Simulation summary

When N(CH3)2 adsorbed on the θ-phase CuAl2 (101) surface, Al/Cu-terminated (surface cell area 1.41 nm²) is calculated with rev-vdW-DF2 (remark: not checked against measurements; the surface itself rearranges), the mean formation energy per adsorbate (5.0 per nm², against CH4(g), NH3(g) and H2(g)) is 1.22 eV and the mean formation energy per adsorbate (5.7 per nm², against CH4(g), NH3(g) and H2(g)) is 1.47 eV. We ran rev-vdW-DF2 on an adlayer of atomic Si on Al/Cu-terminated η2-CuAl(001) (axes b < c < a) (1.23 nm² cell) (remark: not checked against measurements; at best metastable in rev-vdW-DF2) and found that its mean formation energy per adsorbate (16.2 per nm², against SiH4(g) and H2(g)) is 0.02 eV and its mean formation energy per adsorbate (17.0 per nm², against SiH4(g) and H2(g)) is 0.04 eV.